Calculated properties

ordered PtS0.5Se1.5, indium-on-platinum substitution (In(Pt)) (next to 6 Se) in a sheet, 1 in every 12 substituted by PBEsol -> substitutional energy 0.66 eV
Cu6Ag in I4/mmm, no. 139, platinum-on-silver substitution (Pt(Ag)), 1 in every 5 substituted by r²SCAN+SOC (remark: doubtful: it includes the strain energy of another functional's geometry) -> substitutional energy -0.68 eV
SnIr in P-3m1, no. 164, vanadium-on-tin substitution, 1 in every 18 substituted by LDA (remark: doubtful: it includes the strain energy of another functional's geometry) -> substitutional energy 0.44 eV
Cs4HClBr2 in P2/m, no. 10, sulfur-on-chlorine substitution (S(Cl)), 1 in every 4 substituted by r²SCAN -> substitutional energy 3.35 eV
Sn3Y2La3 in P63/mcm, no. 193, cadmium-on-tin substitution (Cd(Sn)), 1 in every 12 substituted by PET-OMAD-S (machine-learned potential) -> substitutional energy 1.42 eV
Ga6Cu4La in P-6m2, no. 187, lead-on-gallium substitution (Pb(Ga)) (12-fold site), 1 in every 18 substituted by optB88-vdW (remark: doubtful: it includes the strain energy of another functional's geometry) -> substitutional energy 1.29 eV
B2 TiCo in Pm-3m, Bi substituting for Co, 1 in 16 by PBEsol -> substitutional energy 2.44 eV
ordered ScSe0.5S0.5 in P63/mmc, no. 194, chlorine-on-selenium substitution (Cl(Se)), 1 in every 8 substituted by MS-B86bl (remark: doubtful: it includes the strain energy of another functional's geometry) -> substitutional energy 1.16 eV
potassium perrhenate (KReO4) in C2/c, no. 15, cesium-on-potassium substitution (Cs(K)), 1 in every 4 substituted by LDA (remark: doubtful: it includes the strain energy of another functional's geometry) -> substitutional energy 0.26 eV
D019 Ir3Mo, calcium-on-iridium substitution (Ca(Ir)), 1 in every 18 substituted by HSE06 -> substitutional energy 3.22 eV
ordered Cd0.8Zn0.2S in I-4, no. 82, arsenic-on-sulfur substitution (As(S)) (next to 4 Cd), 1 in every 15 substituted by WC (remark: doubtful: it includes the strain energy of another functional's geometry) -> substitutional energy 2.51 eV
ZnBeGe2N4 in I-4, no. 82, lead-on-germanium substitution (Pb(Ge)) (site 2 of 2), 1 in every 10 substituted by r²SCAN+rVV10 -> substitutional energy 3.20 eV
potassium niobate (KNbO3) in Pm, no. 6, lanthanum-on-potassium substitution (La(K)), 1 in every 6 substituted by r²SCAN (remark: doubtful) -> substitutional energy -3.27 eV
Ti3Sr2BaO9 in P-3m1, no. 164, niobium-on-titanium substitution (Nb(Ti)) (site 1 of 2), 1 in every 6 substituted by r²SCAN -> substitutional energy 1.24 eV
HgCd4S4Se in P1, no. 1, arsenic-on-sulfur substitution (As(S)) (site 4 of 4), 1 in every 16 substituted by r²SCAN+D3(BJ)-ATM (remark: doubtful: it includes the strain energy of another functional's geometry) -> substitutional energy 2.10 eV
chalcopyrite zinc tin arsenide in I-42d, no. 122, titanium-on-tin substitution (Ti(Sn)), 1 in every 8 substituted by MACE-MPA-0 (machine-learned potential) -> substitutional energy -0.09 eV